When near-interface V_O, SiO2 on Si-strained Si0.5Ge0.5(001) (2.0 Å into the amorphous SiO2 from interface 1, total charge 0, reaction: Si-Si + HF → Si-F + H-Si) is calculated with DFT-r2SCAN (remark: one path at one site in one model; an end point may not be fully relaxed; the path dips below its end; the products have a lower arrangement; not checked against measurements), the reaction energy is -0.62 eV.
We ran HISS on the silicon-magnesium pair (SiN–MgSi) in β-Si3N4 (N site, CN = 3 (Si), d_avg = 1.74 Å, M = 0 μB (q = +3), 1 μB (q = +2)) (remark: it has rearranged away from the named sites; one vibration describes it poorly; such barriers missed their lab check, and real ones can be far lower) and found that its activation barrier for capture of an electron at charge +3, Marcus model is 1.40 eV, its classical hole-capture energy barrier from the crossing of the configuration-coordinate curves, initial charge +2 is 1.93 eV and its activation barrier for capture of a hole at charge +2, Marcus model is 0.69 eV.
We ran r2SCAN+rVV10 on the band of the Si-O stretch of OH bonded to Si (mixed with the bend of OH bonded to Si; motion of the slab's own bonds; the lower in wavenumber of 2 such; one mode per cell) at the reacting site before the step O-Hf(C5H5)2Cl* + H2O → O-Hf(C5H5)2(OH)* + HCl (earlier: HfCp2Cl2 binds at O-H and loses Cl as HCl) on α-cristobalite SiO2(101) with a single-silanol density of 4.9 nm⁻² (cell area 1.6 nm²) and found that its average interatomic distance in the bonds that stretch is 1.627 angstrom, its Cartesian IFC between the bonded atoms in the bond direction is 26.7 eV/Å² and its fraction of the band's vibrational character from the assigned motion is 45 %.
When the gas-phase protolysis Ti(CH3)2Cp2 + HCOOH → Ti(HCOO)(CH3)Cp2 + CH4 is calculated with ωB97M-V//ωB97X-D3(BJ) (remark: this method missed its lab check on transition metals' reaction enthalpies), the reaction enthalpy ΔH_r (298 K) is -161.0 kJ mol⁻¹, the Gibbs free energy of reaction at 100 °C and 1 bar is -151.6 kJ mol⁻¹, the Gibbs free energy of reaction at 200 °C and 1 bar is -148.5 kJ mol⁻¹, the Gibbs free energy of reaction at 300 °C and 1 bar is -145.3 kJ mol⁻¹ and the Gibbs free energy of reaction at 400 °C and 1 bar is -141.9 kJ mol⁻¹.
We ran r2SCAN-D4//ωB97X-D3(BJ) on the gas-phase ion-pair formation e⁻ + Cr(CO)4(CNMe) → Cr(CO)4⁺ + CNMe⁻ (as loosely held pieces) + e⁻ (CNMe: methyl isocyanide) (remark: not checked against measurements; a ground state's spin is unsure) and found that its thermochemical reaction threshold ΔE(0 K) is 9.82 eV.
We ran DFT-HSE06 on interstitial Cu in α-Al2O3 in R-3c (net spin 0 μB at charge +1 and 1 μB at charge 0) (remark: one charge is never the lowest (negative U); the carrier changes its orbital on the way; from an extrapolated curve; such barriers missed their lab check, and real ones can be far lower) and found that its ΔE_b for electron capture, q = +1 (classical, from potential energy curves along the configuration coordinate) is 0.30 eV and its activation barrier for capture of an electron at charge +1, Marcus model is 0.30 eV.
We ran rev-vdW-DF2 on C2H4* on CO-precovered Ir(211), 4.4 CO nm⁻² (surface cell area 1.82 nm²) and found that its Bader charge on the adsorbate (net) is -0.05 e, its change in work function due to adsorption is -0.37 eV and its highest harmonic wavenumber of the adsorbate is 3029 cm⁻¹.
When SiHI2 adsorbed on Co/Si-terminated CoSi(100) precovered with 3.4 CO per nm² (1.17 nm² cell) is calculated with optB88-vdW//rev-vdW-DF2 (remark: the same calculation in rev-vdW-DF2 missed its lab check on clean surfaces), the energy of formation from HI(g), SiH4(g) and H2(g) is -3.46 eV and the shift in adsorption energy vs. the clean surface (positive if weaker) is 0.21 eV.
We ran transition-state theory on HSE06//r2SCAN+rVV10 on a single Ru adatom on monolayer 1T-HfSe2 (remark: the same calculation in r2SCAN+rVV10 missed its lab check on barriers; assumes that the spin changes freely along the path; the prefactor is assumed, and may be tenfold off) and found that its adatom hop rate per path along the easy diffusion direction at 25 °C is 7.2e-06 s⁻¹, its adatom hop rate per path along the easy diffusion direction at 100 °C is 0.036 s⁻¹, its adatom hop rate per path along the easy diffusion direction at 250 °C is 660 s⁻¹ and its adatom hop rate per path along the easy diffusion direction at 400 °C is 160000 s⁻¹.
When intact adsorbed BMe3 on bare (0001)-oriented ruthenium surface (adsorbed at an areal density of 0.99/nm²) is calculated with r2SCAN on r2SCAN+rVV10 geometries, the work function of the adsorbate-covered surface is 4.24 eV.
When an O atom (of a hydroxyl; neighbours Ga at 2.00 Å (which has 4 O), In at 2.28 Å (5 O), Zn at 2.37 Å (5 O); H at 0.974 Å; 0.97 Å from the defect) at interstitial H (charge +1; as a hydroxyl; nearest metals Ga at 2.4 Å, Zn at 2.8 Å, In at 2.8 Å, In at 3.4 Å and In at 3.5 Å) in amorphous multicomponent oxide with In, Ga and Zn cations in a mole ratio of 2:3:1 (broadening = 1 eV, energy calibrated to expt. ZnO peak) is calculated with r2SCAN with a full core hole (remark: not checked against measurements; a learned potential made the glass), the maximum cross section σ_max of the sole O K-edge absorption peak is 1.56 Mb.
When the reaction Si-H* + Ti(C5Me5)(OMe)3 → Si-Ti(C5Me5)(OMe)2* + MeOH (ligand exchange on a hydrogen-ended surface) on (2×1) dimer reconstruction of silicon (100) bearing one chemisorbed hydrogen atom on each dimer atom (1.18 nm² supercell) is calculated with HSE06-D3(BJ)//r2SCAN+rVV10 (remark: not checked against measurements), the E_ads before reaction (negative = bound) is -0.86 eV, the energy of reaction ΔE_r (reactants and products both separated) is 0.23 eV, the final-state energy with the by-product desorbed, referenced to the isolated reactants (best site found) is -0.03 eV, the reaction energy ΔE from non-interacting reactants to adsorbed products, desorption not included is 0.17 eV and the desorption energy of the gas-phase product is 0.07 eV.
When H interstitial near the amorphous La2O3/amorphous HfO2 interface (on the a-La2O3 side, 0.1 Å from interface 1, bonds: 1 O at charge +1, 1 Hf and 2 La at charge -1) is calculated with DFT-HSE06 (remark: one site in one model; this method missed its lab check), the defect level (+1/-1) above E_V of a-La2O3 is 3.11 eV, the CTL (+1/-1) depth below the a-La2O3 CBM is 1.62 eV, the defect level (+1/-1) above E_V of a-HfO2 is 3.79 eV and the CTL (+1/-1) depth below the a-HfO2 CBM is 1.76 eV.
We ran r2SCAN on HSE06 geometries on a nitrogen-vacancy complex (VGe–NGe) in Ge (at the measured lattice, charge -2, spin 1/2, about Cs symmetry, nucleus: Ge with 4 Ge at 2.45 to 2.49 Å, 4.33 Å from the atom with the most spin, mean of 2 alike) (remark: probably depends on the cell's size; sensitive to the k-mesh; the isotropic part lacks core polarization) and found that its a_iso(⁷³Ge) is -11.0 MHz and its b(⁷³Ge) (hyperfine tensor with A∥ = a + 2b) is -2.11 MHz.
We ran transition-state theory with Eckart tunneling on PBE0-D3(BJ)//ωB97X-D3(BJ) on the metathesis reaction WHF5 + SiH4 → WH2F4 + SiH3F in the gas phase (remark: not checked against measurements) and found that its log10 of the bimolecular rate constant in cm³/(molecule·s) at 100 °C (high-pressure limit) is -17.5, its log10 of the bimolecular rate constant in cm³/(molecule·s) at 200 °C (high-pressure limit) is -16.7, its log10 of the bimolecular rate constant in cm³/(molecule·s) at 300 °C (high-pressure limit) is -16.2 and its log10 of the bimolecular rate constant in cm³/(molecule·s) at 400 °C (high-pressure limit) is -15.7.
When O interstitial near the amorphous HfO2/amorphous InGa3Zn2O8 interface (2.5 Å into amorphous HfO2 from interface 1, bonded to 2 Hf + 1 O at charge +2 and to 3 Hf + 1 Zn at charge -2) is calculated with DFT-HSE06 (remark: one site in one model; the defect moves or rebonds away from this site; this method missed its lab check), the Fermi contact coupling of 17O at the atom carrying the most spin, charge state -1 is -40.1 MHz.
We ran DFT-r2SCAN on Ta on Al's site in AlSb in F-43m (neutral, 2 unpaired electrons) and found that its isotropic on-site force constant of Ta is 12.3 eV/Å².
When the recoil ejection of W from the surface of initially bare W(110), then modified (added Cl: 4.7 per nm²) (kick along the outward normal to the W atom, which has 10 W-W and 2 W-Cl bonds to the surface and lies 1.83 Å below the highest atom, 0.85 nm² cell at 0 K) is calculated with r2SCAN molecular dynamics (remark: not checked against measurements; the free atom's calculated spin isn't the real one's), the estimated outward kinetic energy E_k retained by the tungsten atom after ejection by a recoil of 13.31 eV is 0.49 eV.
We ran r2SCAN + T-matrix on aluminum-site molybdenum (MoAl) in AlN (q = +3) (remark: not checked against measurements; the defect's scattering is probably a little low; a charged defect's resonance can depend on the cell's size) and found that its lowest frequency of resonant phonon scattering, identified from phase shifts, sharp or broad is 4.9 THz.
We ran DFT-HSE06 on Zn replacing Al near the interface of an amorphous Al2O3 layer on amorphous InGaZnO4 (4-coordinated site (all O) in amorphous Al2O3, 2.0 Å away from interface 2) (remark: one site in one model; involves a charge at which the stack's own anions bond to each other; not converged with the cell's size; this method missed its lab check) and found that its effective electron correlation energy, U_eff, of the defect in charge state 0 is -0.20 eV.
When S on O's site next to interstitial Cu in monoclinic HfO2 in P21/c (charge -1, on the O site with 3 Hf at 2.04 to 2.14 Å, atom: S with 4 Hf at 2.38 to 2.69 Å, 1 Cu at 2.49 Å and 7 O at 2.57 to 3.00 Å, part of the defect) is calculated with DFT-r2SCAN, the net Bader charge on S in the ground state is -1.09 e.
We ran DFT-r2SCAN on Mo substituting for Ti at the unstable stacking fault for 1/3[-12-10] slip on (10-10) in Ti in P63/mmc (remark: this method probably overstates the magnetism) and found that its nearest-neighbour distance of Mo at the site closest to the fault plane is 2.55 angstrom and its d_NN(Mo) far from the fault is 2.725 angstrom.
When substitutional F at the O site in a-InGaZnO with In:Ga:Zn = 1:1:4 (at an O site with original bond lengths of 1.91, 1.95 and 1.96 Å (Zn–O) and 2.18 Å (In–O)) is calculated with HISS (remark: a learned potential made the glass; not checked against measurements; one site in one model), the Fermi level, counted upwards from the conduction band minimum, at which the ion takes two electrons and parts into a neutral O vacancy and a distant ion (charge +1) is 0.43 eV.
We ran binary-encounter-Bethe (BEB) theory on G0W0 levels//ωB97X-D3(BJ) on gaseous TaH2Cl (name: chlorodihydridotantalum) (remark: not checked against measurements) and found that its total electron-impact ionization cross section at 50 eV is 9.91 Å², its total electron-impact ionization cross section at 70 eV is 10.0 Å², its total electron-impact ionization cross section at 100 eV is 9.46 Å², its total electron-impact ionization cross section at 200 eV is 7.19 Å², its total electron-impact ionization cross section at 500 eV is 4.10 Å² and its total electron-impact ionization cross section at 1000 eV is 2.45 Å².
We ran RPBE//r2SCAN+rVV10 on the ligand transfer F* + SnCl4 → Cl* + SnFCl3, which hands Cl to a top Zr atom (originally bonded to 5 F and 3 O) on fluorinated monoclinic ZrO2(-111), with 18.0 F per nm² (1.33 nm² cell) (remark: not checked against measurements; the starting site has a lower form; the surface is metastable, as it has a lower form) and found that its energy of the lowest-energy bound state located relative to the separated reactants is 1.12 eV.
When indium-site lead (PbIn) in ordered In0.75Al0.25As in P-43m (atomically ordered alloy, each species in equilibrium with its pure elemental phase) is calculated with r2SCAN+rVV10 with HSE06 band edges (remark: not checked against measurements), the formation energy with the Fermi level at midgap is 1.04 eV and the most stable charge state with the Fermi level at midgap is 1 e.
When the reaction of adsorbed cyclo[C(CHC)CH(O)CHCHCH] with adsorbed O to adsorbed cyclo[C(CHC)CH(O)CHCCH] and OH on Rh(100) is calculated with RPBE//rev-vdW-DF2 (remark: not checked against measurements), the ΔE_r (each adsorbed species calculated separately) is 0.51 eV.
We ran PBE0-D3(BJ)//ωB97X-D3(BJ) on the gas-phase dissociative ionization e⁻ + Cu(OH)(iPr-amd) → Cu(OH) + iPr-amd⁺ (rearranged) + 2 e⁻ (iPr-amd: N,N'-diisopropylacetamidinato) (remark: not checked against measurements) and found that its thermochemical reaction threshold ΔE(0 K) is 8.48 eV.
When Zn0.67Mg0.33O:Ti with compensating cation vacancies, layered hexagonal with the layers fixed flat, cation-site fractions 4.17% Ti and 4.17% vacant (fully relaxed Zn28Mg16Ti2O48 supercell, one special quasi-random structure) is calculated with DFT (LDA) (remark: not checked against measurements), the relative energy (wurtzite phase = 0) is 7.9 meV per formula unit.
When an O atom (bonded to 1 In, 1 Ga and 1 Zn; 3.07 Å from the defect) at an O vacancy holding one H (charge +1; as H on metal; the missing O was bonded to 1 Ga and 3 Zn; nearest metals Ga at 1.8 Å, Zn at 2.1 Å, Zn at 2.4 Å, Zn at 2.5 Å and In at 3.2 Å) in amorphous multicomponent oxide with In, Ga and Zn cations in a mole ratio of 3:2:1 is calculated with HSE06 on r2SCAN geometries (remark: such values missed their lab check; a learned potential made the glass), the ¹⁷O quadrupolar coupling constant C_Q is 3.82 MHz.
When a C atom (in C5HF6O2; bonded to 3 F and C; one of 2 alike) of reacted hexafluoroacetylacetone (enol) (split into C5HF6O2 (on Zn) and H (on O)) on hydroxylated wurtzite ZnO(10-10), with 3.0 terminal OH, 3.0 bridging OH and 3.0 H2O per nm² of surface (adsorbed at an areal density of 0.75/nm²) is calculated with HSE06 ΔSCF on r2SCAN+rVV10 geometries (remark: its lab check passed, but had no case like this; other products may be lower), the C 1s core-level binding energy (CLBE, from the surface's pre-adsorption vacuum level, aligned to one measured peak) is 297.66 eV.
When H interstitial in amorphous In-Ga-Sn-O (In:Ga:Sn = 1:1:1) (12 sampled electron trap sites, E_F at the CBM) is calculated with DFT-r2SCAN (remark: a learned potential made the glass; not checked against measurements), the percentage of sites with q = +1 as the lowest-energy charge state is 100 %.